First-principles data

KPbF2Br [Cmcm]
functional: DFT-HSE06
formation energy: -2.23 eV per atom